Computed values

PET-MAD-S 1.6 (machine-learned potential) predicts that Si₄GeC₃ in P-43m, no. 215 has a mean atomic volume of 13 A^3/atom. DFT (PBEsol) gives Mg on the In site (Mg_{In}) (next to 1 As and 3 Sb) in In₃AsSb₂ in P3m1, no. 156 (1 in 12) a unit cell dimension a of 4.464 Å, a c of 11.10 Å, a ⟨d⟩ from the doped site to its 4 NNs of 2.712 Å and a ΔV_atom/V_atom of -0.742 %.